Simulation summary

Q: What does r2SCAN meta-GGA give for Zn₂MgAs₂ (space group #164)?
A: The calculated band gap is 0.49 eV.